Calculated properties

Within DD-RSH-CAM, substitutional As on the Nb site in ferroelectric NbLiO₃ is found to have a (0/-2) transition level above the valence band of 4.32 eV and a (0/-2) transition level below the conduction band of 1.98 eV.